Simulation summary

Crystal, Symmetry, Functional, VRH shear modulus G [GPa], Young's modulus (Voigt–Reuss–Hill average) [GPa], C11 [GPa], C12 [GPa], C13 [GPa], C33 [GPa]
NbCu3Te4, I-42m, DFT-r2SCAN, 12.94, 36.11, 71.55, 51.79, 50.08, 70.80